Calculated properties

Calculations on cesium beryllium hydride (CsBe₂H₅) [No. 213] with r2SCAN yield an atomic volume of 12.5 Å³/atom.
With r2SCAN+rVV10, we obtain for Ba₆AsP₂ [No. 12] a plasma energy of 0.22 eV, a Fermi-surface rms average of vF of 1.23 ×10⁵ m/s, a lowest Drude plasma frequency of 0.12 eV, a maximum plasma energy ħω_p of 0.29 eV, an electrical resistivity times electron mean free path (ρ·λ) for transport along the best axis of 847 ×10⁻¹⁶ Ω m² and a degree of transport spin polarisation of -59 %.